Calculated properties

Ni2In-type dicobalt germanide / DFT-LDA / density of states within about 0.2 eV of the Fermi level: 1.077 states/eV per atom
Ru₂CoNi (P3m1), on the lattice of Ru2IrNi / DFT (PBEsol) / density of states within about 0.2 eV of the Fermi level: 1.294 states/eV per atom / spin polarisation near the Fermi level: -26.07 % / largest spin moment on one atom: 1.698 μB
HfTiSe₄ (C2/m), -2.25% biaxial strain in the (001) plane / PBE+D3(BJ) / density of states within about 0.2 eV of the Fermi level: 0.216 states/eV per atom / energy relative to the unstrained cell: 6.136 meV/atom / mean in-plane stress, positive in tension: -1.961 GPa
HfTaSe4 (P2/m), +1.2% biaxial strain in the (100) plane / LAK / density of states within about 0.2 eV of the Fermi level: 0.337 states/eV per atom
Li2RhGa (F-43m) / r2SCAN meta-GGA / density of states within about 0.2 eV of the Fermi level: 0.314 states/eV per atom / mean Fermi velocity: 8.204 10⁵ m/s
Cd₄SSe₃ (Pmmm) / DFT (PBE) (remark: doubtful) / density of states within about 0.2 eV of the Fermi level: 0.123 states/eV per atom
KGeBiBr₂ (P6̄m2), at 1.5 GPa / r2SCAN meta-GGA / density of states within about 0.2 eV of the Fermi level: 1.054 states/eV per atom
AgCuAl₂ (P4mm), +3% uniaxial strain along [100] / DFT (PBEsol) / density of states within about 0.2 eV of the Fermi level: 0.366 states/eV per atom / uniaxial stress, positive in tension: 2.191 GPa
NiPdSi₂ (P2₁), +1.5% biaxial strain in the (100) plane / LAK / density of states within about 0.2 eV of the Fermi level: 0.243 states/eV per atom
BAlAsBi (P3m1) / DFT-LDA / density of states within about 0.2 eV of the Fermi level: 0.367 states/eV per atom / mean Fermi velocity: 8.828 10⁵ m/s
SrTiNi₂Zn (Amm2), +2% biaxial strain in the (001) plane / rSCAN / density of states within about 0.2 eV of the Fermi level: 0.845 states/eV per atom
TaRe (Cmmm) / DFT (PBE) / density of states within about 0.2 eV of the Fermi level: 0.503 states/eV per atom / mean Fermi velocity: 7.147 10⁵ m/s